Calculated properties

* free-standing HfO2 slab (parent phase: tetragonal P42/nmc, orientation: (001), cation layers: 2), reference cell for hkl: 3.6 × 3.6 × 5.2 Å, adsorbate loading per face: 2 H2O per 25 Å²: r²SCAN+rVV10 (remark: not checked against measurements; it may have no barrier to the lower form; the bare film was held to its symmetry; sensitive to the arrangement of H; only metastable) IP − IP_bare (each from the bulk valence band edge and averaged over both faces) -2.00 eV
* low-cristobalite SiO2(101) with 4.9 F per nm², ligand transfer F* + SnCl2 → Cl* + SnFCl, which hands Cl to a top Si atom (originally bonded to 3 O and 1 F), simulation cell with a 1.63 nm² cross-section parallel to the surface: transition-state theory on RPBE//r²SCAN+rVV10 (remark: r2SCAN+rVV10 missed its lab check on barriers; a lower path may exist) log10 of the pseudo-first-order rate constant in s⁻¹ per free site, from the gas at 1 Torr and 150 °C -16.9, log10 of the pseudo-first-order rate constant in s⁻¹ per free site, from the gas at 1 Torr and 250 °C -13.5, log10 of the pseudo-first-order rate constant in s⁻¹ per free site, from the gas at 1 Torr and 350 °C -11.2